crystal; symmetry; functional; maximum directional lattice thermal conductivity at room temperature from the Boltzmann transport equation with r2SCAN [W m-1 K-1]
CaBi2O4; C2/m; r2SCAN+rVV10; 6.38